DFT results

## KSr2SbBr8 in P2/m
r²SCAN+rVV10 results
number of electrons in occupied 3p states per K atom: 6.0
centre of gravity of the occupied K 3p states with respect to the top of the valence band: -11.96 eV
number of electrons in occupied 5s states per Sb atom: 2.0
centre of gravity of the occupied Sb 5s states with respect to the top of the valence band: -7.48 eV
number of electrons in occupied 5p states per Sb atom: 2.1
number of electrons in occupied 4p states per Br atom: 5.6

## orthorhombic Ru3MoNb4 in Pmmm
DFT (r2SCAN) results
imaginary part of the dielectric constant due to interband transitions at 0.5 eV: 92
imaginary part of the dielectric constant due to interband transitions at 0.75 eV: 56
imaginary part of the dielectric constant due to interband transitions at 1 eV: 40
imaginary part of the dielectric constant due to interband transitions at 1.25 eV: 33
imaginary part of the dielectric constant due to interband transitions at 1.5 eV: 33
imaginary part of the dielectric constant due to interband transitions at 2 eV: 42

## trigonal Nb2MgSr3O9 in P-3m1
DFT (r2SCAN) results
shear modulus μ: 90.2 GPa
E: 225 GPa
negative ratio of transverse to axial strain: 0.25
volumetric mass density: 5.32 g/cc
inverse volume compressibility: 151 GPa
Ranganathan–Ostoja-Starzewski anisotropy index: 0.01
experimental value: density = 5.378 g/cm³ (hexagonal perovskite, ceramic, X-ray density)

## rhombohedral CaB9N in R-3m
DFT (r2SCAN) results
distance between the nearest boron and nitrogen atoms: 1.51 Å
nearest-neighbour spacing d(B–B): 1.72 Å
distance between the nearest calcium and nitrogen atoms: 2.24 Å

## monoclinic CeTlNa2Se4 in P2/m
r²SCAN+rVV10 results
atomic volume: 26.1 A^3/atom

## Rb3Ag2F6 in I4/mmm
DFT (r2SCAN) results
T_vis of a 10 nm film: 97 %
hyperbolic window width: 1.21 eV
mean imaginary part of the interband dielectric function from 800 to 2500 nm: 0.92

## monoclinic RuHCl5 in C2/c
r²SCAN+rVV10 results
atomic volume: 21.0 A^3/atom

## monoclinic Cr2Ag2O7 in C2/m
DFT (r2SCAN) results
stiffness coefficient c44: 29.1 GPa
stiffness coefficient c55: 20.0 GPa
stiffness coefficient c66: 10.7 GPa
stiffness coefficient c15: 1.8 GPa
stiffness coefficient c25: 14.8 GPa
stiffness coefficient c35: 8.7 GPa

## SrMg4Ag in Pmma
DFT (r2SCAN) results
L* value: 90
a* value: -2
CIELAB b*: 0.00
CIE 1976 a,b chroma: 2

## U2As in P21/m
DFT (r2SCAN) results
computed VBM–CBM gap: 0.00 eV

## tetragonal AgPt9Sc2 in P4/mmm
DFT (r2SCAN) results
PDOS(EF) of scandium 3d orbitals per eV per atom of Sc: 0.29
PDOS(EF) of platinum 5d orbitals per eV per atom of Pt: 0.94
PDOS(EF) of silver 4d orbitals per eV per atom of Ag: 0.18

## hexagonal Zn3Cu2Ti in P6_3/mmc
DFT (r2SCAN) results
distance between the nearest copper and zinc atoms: 2.41 Å
nearest-neighbour spacing d(Zn–Zn): 2.70 Å
distance between the nearest titanium and copper atoms: 2.72 Å